First-principles data

Within HSE06, Sr2IrGe in Amm2 (remark: doubtful: it includes the strain energy of another functional's geometry) is found to have a ΔHf of -0.48 eV per atom. HfTi2N4 in Cmcm was studied in PBEsol, where its electronic density of states near the Fermi level (within about 0.4 eV) equals 0.097 states/eV per atom. Within OFR2, the Al_{In} defect in Mg6In2N in P4/mmm (1 out of 8) (remark: doubtful: it includes the strain energy of another functional's geometry) is found to have a substitution energy E_sub of 0.44 eV. Within RS-DDH, Te substituting for Cl (site 1 of 2) in KNa2YCl6 in R3 (1 in 18) is found to have a calculated energy gap between occupied and unoccupied states of 3.380 eV, a net spin magnetization integrated over the cell of 1 μ_B and a highest spin magnetic moment among all atomic sites of 0.652 μ_B.